First-principles data

crystal  symmetry  system  theory  remark  result
InAsSe3  Cmc2_1  As self-interstitial  HSE  further charges may be stable  transition level above valence band (+3/+1) 0.62 eV; transition level below conduction band (+3/+1) 0.60 eV; transition level above valence band (+1/-1) 0.95 eV; transition level below conduction band (+1/-1) 0.27 eV
monoclinic HfO2  -  pair made of substitutional Sn on the Hf site and substitutional Sn on the Hf site  HSE  some electrons of Sn_Hf–Sn_Hf(-4) may be the host's own; the host may rearrange around Sn_Hf–Sn_Hf(-4)  transition level above valence band (-2/-4) 4.91 eV; transition level below conduction band (-2/-4) 0.78 eV
ReNa3Rb2O6  C2/m  missing Re atom  r2SCAN with HSE06 band edges  further charges may be stable  transition level above valence band (-1/-2) 2.84 eV; transition level below conduction band (-1/-2) 0.70 eV
zinc-blende MgTe  -  Te self-interstitial  DD-RSH-CAM  further charges may be stable  transition level above valence band (+3/+2) 0.03 eV; transition level below conduction band (+3/+2) 4.01 eV; transition level above valence band (+2/0) 0.94 eV; transition level below conduction band (+2/0) 3.10 eV; transition level above valence band (0/-2) 3.47 eV; transition level below conduction band (0/-2) 0.56 eV
MoMg3N4  Pmn2_1  substitutional Nb on the Mo site  HSE  further charges may be stable  transition level above valence band (+3/0) 0.50 eV; transition level below conduction band (+3/0) 3.76 eV; transition level above valence band (0/-1) 0.67 eV; transition level below conduction band (0/-1) 3.58 eV
low-temperature monoclinic BiBaO3  P2_1/c  missing O atom, site 4e at 0.21 0.73 0.46  r2SCAN with HSE06 band edges  further charges may be stable  transition level above valence band (+2/0) 0.47 eV; transition level below conduction band (+2/0) 0.23 eV
TaZnO3F  P-1  antisite F on the O sublattice, site 2i at 0.21 0.38 0.9  DD-RSH-CAM  further charges may be stable  transition level above valence band (+1/0) 6.29 eV; transition level below conduction band (+1/0) 1.63 eV; transition level above valence band (0/-1) 6.56 eV; transition level below conduction band (0/-1) 1.36 eV
CsCa(N3)3·H2O  P-1  substitutional Cl on the O site  r2SCAN with HSE06 band edges  -  transition level above valence band (+1/-1) 2.24 eV; transition level below conduction band (+1/-1) 3.17 eV